First-principles data

| formula | symmetry | case | functional | remark | result |
|---|---|---|---|---|---|
| unsupported 6-cation-layer (001) slab cleaved from ferroelectric o-ZrO2 (Pca21) | - | polar axis c, 1×2 cell, with 1 × (O²⁻ added on the positive face and O²⁻ taken off on the negative face) per 53 Å² cell | HSE06 on r²SCAN+rVV10 geometries | not checked against measurements | γ_surf (mean of both faces) 1.75 J m-2; excess energy over the monoclinic bulk crystal (space group P21/c) 547.9 meV per cation; parent bulk phase energy with the monoclinic (P21/c) bulk set to zero 62.7 meV per cation; vacuum level offset ΔE_vac (positive polar face minus negative polar face) -0.58 eV |
| ruthenium metal (Ru) | P6_3/mmc | (10-12)-oriented surface, unreconstructed, terrace ending in a close pair of planes, vicinal to (10-11), lowest-energy edge termination in PBEsol, whose least coordinated atom is Ru with 7 neighbours | LDA on rescaled PBEsol geometries | not checked against measurements | γ_surf 3.75 J m-2 |
| freestanding (100)-oriented antipolar Pbca HfO2 thin film with a thickness of 5 cation layers | - | indexed on a 10.0 × 5.2 × 5.0 Å cell, bare | r²SCAN on r²SCAN+rVV10 geometries | not checked against measurements | γ_surf (mean of both faces) 2.18 J m-2; excess energy over the monoclinic bulk crystal (space group P21/c) 758.2 meV per cation; parent bulk phase energy with the monoclinic (P21/c) bulk set to zero 44.1 meV per cation; magnitude of the vacuum-level offset between the two faces 0.23 eV |
| a free-standing (110) film of 6 cation layers cut from tetragonal (P42/nmc) Hf0.5Zr0.5O2 | - | indexed on a 3.6 × 3.6 × 5.2 Å cell, Hf and Zr in alternate planes, with 4 H2O taken up on each face per 26 Å² cell | LDA on r²SCAN+rVV10 geometries | the same calculation in r2SCAN+rVV10 missed its lab check | γ_surf (mean of both faces, relative to the crystal and free H2O at 0 K) -1.89 J m-2; adsorption energy per H2O relative to the bare film (negative if favorable) -1.669 eV |
| (110)-cut slab of alpha-PbO2-type TiO2 (Pbcn) with 5 cationic layers and vacuum on both sides | - | indexed on a 4.5 × 5.5 × 4.9 Å cell, bare | r²SCAN on r²SCAN+rVV10 geometries | not checked against measurements | γ_surf (mean of both faces) 1.18 J m-2; magnitude of the vacuum-level offset between the two faces 0.02 eV |
| rhodium silicide (RhSi) | Pnma | (2 0 1)-oriented surface, outer planes as cut: RhSi/RhSi/Rh/Si at depths of 0.0/1.0/1.3/1.6 Å, axes: 5.6 × 3.1 × 6.4 Å | optB88-vdW//rev-vdW-DF2 | not checked against measurements | γ_surf 2.27 J m-2 |
| titanium mononitride (TiN) | Fm-3m | (5 5 3)-oriented surface, unreconstructed, vicinal to N-ended (111), second lowest-energy edge termination in PBEsol at midway chemical potentials, whose least coordinated atom is N with 2 neighbours, with 0.33 more N atoms per period than the crystal and its terraces would have | PBEsol | not checked against measurements; may include a rearrangement that the flat terrace's cell can't make | γ_surf (chemical potentials midway between the pure elements' limits) 4.82 J m-2 |
| free-standing (100) film of 4 cation layers cut from body-centred tetragonal (P42/mnm) ZnO | - | indexed on a 5.5 × 5.5 × 3.3 Å cell, bare | LDA on r²SCAN+rVV10 geometries | not checked against measurements | γ_surf (mean of both faces) 0.78 J m-2; energy difference ΔE relative to the bulk P63mc wurtzite polymorph 289.8 meV per cation; energy of the crystal that it was cut from relative to the bulk wurtzite (P63mc) phase 73.0 meV per cation; magnitude of the vacuum-level offset between the two faces 0.01 eV |
| free-standing rock-salt (Fm-3m) MgO(110) slab with 10 cation layers | - | 2×2 cell, with 2 × (O replaced by NH) on each face per 50 Å² cell | PBEsol on r²SCAN+rVV10 geometries | not checked against measurements | γ_surf (mean of both faces, relative to the crystal and free NH3 and H2O at 0 K) 3.13 J m-2; energy relative to the bulk rock salt (Fm-3m) phase and free NH3 and H2O at 0 K 483.9 meV per cation; ΔE per O → NH substitution vs. the bare slab (NH3 in, H2O out, negative if favorable) 1.180 eV |